DFT results

Calculations on Ni$_3$Nb$_4$ (P6/mmm, no. 191) with SOGGA yield a theoretical bandgap of 0.00 eV.
Calculations on ilmenite AgSbO3 (R-3) with TASK yield a conduction-band effective mass of 0.30 m_0.
Calculations on YVNi2Sn2 (R3m) with LAK yield a harmonic average of the effective mass of holes over crystal directions of 1.075 m_0.
With vdW-DF2, we obtain for WRu6Ti5 (Cmmm) (remark: doubtful: it includes the strain energy of another functional's geometry) a formation energy per atom of -0.54 eV/atom.
With PET-OMat-S (machine-learned potential), we obtain for FeCoLiO$_3$ (C2, no. 5) a Hill-averaged shear modulus G$_H$ of 69.70 GPa, an E$_{VRH}$ of 181.1 GPa, a highest Γ-point phonon frequency of the simulation cell of 771.4 cm⁻¹, a ν$_H$ of 0.299, a polycrystalline longitudinal elastic wave velocity v$_l$ of 6.899 km/s and a v$_t$ (polycrystal) of 3.695 km/s.
With MEAM (force field), we obtain for hexagonal close-packed rhodium an energy relative to fcc of 32.99 meV atom⁻¹.
Calculations on HgAsP (C2, no. 5) (uniaxially strained by -1.2% along [010]) with PBEsol yield a longest Hg–neighbour distance in the first coordination sphere of 3.217 Å and an average transverse strain of 0.218 %.
Calculations on Zn$_4$Ru$_2$Y$_3$ (C2/m, no. 12) (under biaxial strain of +1% in the (001) plane) with PET-OMat-S (machine-learned potential) yield a mean atomic volume of 19.9 Å^3/atom.
Calculations on Pb$_3$SnRb$_4$Br$_{12}$ (I4/m, no. 87) (keeping the Cs$_4$SnPb$_3$Br$_{12}$ lattice) with HSE06 yield a theoretical smallest direct gap of 2.311 eV.
Calculations on Ti2InN (P63/mmc) (-1.5% biaxial strain in the (0001) plane) with PBEsol yield a mean atomic volume of 13.8 Å^3/atom.
Calculations on Ag$_4$NiSc$_5$ (P4/mmm, no. 123) with PBEsol yield a formation energy per atom of -0.34 eV/atom.
With optB86b-vdW, we obtain for ZrTa2Zn3 (P4/mmm) a density of states within about 0.2 eV of the Fermi energy of 0.488 states/eV per atom.
Calculations on ZnRhBa$_2$Se$_6$ (Fm$\bar{3}$m, no. 225) with SOGGA11 (remark: doubtful) yield a formation energy per atom of -0.69 eV/atom.
With r2SCAN, we obtain for Al$_3$InRh$_4$ (P4/mmm, no. 123) (-3% biaxial (001) strain at constant perpendicular cell length) a density of states within about 0.2 eV of the Fermi energy of 0.281 states/eV per atom, a strain energy per atom of 37.20 meV atom⁻¹ and a mean in-plane stress σ$_∥$ (positive = tensile) of -14.97 GPa.
With PET-OMat-S (machine-learned potential), we obtain for LaAgGe2Al (I-4m2) a second-order elastic constant C$_{44}$ of 17.64 GPa, a ν$_H$ of 0.348, a polycrystalline longitudinal elastic wave velocity v$_l$ of 4.063 km/s, a v$_t$ (polycrystal) of 1.959 km/s and a Θ$_D$ (elastic) of 237.3 K.
Calculations on KBrI6 (C2/m) with LDA yield a theoretical smallest direct gap of 1.037 eV.